S substituting for Si at the coincidence interface of B20 CoSi(001) with bcc Ta(110), one solute atom per 1.15 nm², matched at 6:15 surface cells, rotated by 1°, Ta strained by 2.7% and -3.2% by PBEsol (remark: not checked against measurements; an idealized interface, with no sites tried inside the Ta; the interface was relaxed in a higher electronic state) → ΔE_seg for the lowest-energy segregation site, bulk CoSi substitutional reference (negative = attractive) -1.43 eV
As substituting for Si at the coincidence interface of B20 CoSi(001) with two sheets of graphene, substituting on the most compressed Si site, one solute atom per 0.77 nm², matched at 4:15 surface cells, rotated by 15°, graphene strained by 0.8% and -3% by r²SCAN+rVV10 (remark: not checked against measurements; an idealized interface, with no sites tried inside the graphene; r2SCAN probably overstates its magnetism; may not be fully relaxed; the host has moments that may be an artifact; the interface was relaxed in a higher electronic state) → ΔE_seg from a substitutional site in bulk CoSi (negative = attractive) -0.06 eV
Cu substituting for Co at the coincidence interface of B20 CoSi(001) with Ta-terminated WC-type TaN(0001), substituting on the most open Co site, one solute atom per 1.54 nm², matched at 8:21 surface cells, rotated by 0°, TaN strained by -0.5% and -1.5% by r2SCAN (remark: not checked against measurements; an idealized interface, with no sites tried inside the TaN; r2SCAN probably overstates its magnetism; the host has moments that may be an artifact; the interface was relaxed in a higher electronic state) → ΔE_seg from a substitutional site in bulk CoSi (negative = attractive) -0.38 eV
Cl substituting for Co at the coincidence interface of B20 CoSi(001) with Ru(0001), substituting for Co 0.9 Å from the interface plane, one solute atom per 0.96 nm², matched at 5:15 surface cells, rotated by 11.6°, Ru strained by 2.5% and -1.4% by r2SCAN (remark: not checked against measurements; an idealized interface, with no sites tried inside the Ru; r2SCAN probably overstates its magnetism; may not be fully relaxed; the host has moments that may be an artifact; the interface was relaxed in a higher electronic state; the solute relaxes over 1 Å off that site) → ΔE_seg from a substitutional site in bulk CoSi (negative = attractive) -2.92 eV